Calculated properties

r2SCAN+rVV10 predicts that Se substituting for Br in Sr2TeBr2 in P-3m1 (1 in 12) has a calculated widest gap near the Fermi level of 2.598 eV and a calculated gap between filled and empty levels of 0.470 eV.
r2SCAN gives trigonal SrAg2Te2 in P-3m1, trigonal an electron effective mass of 0.14 electron masses.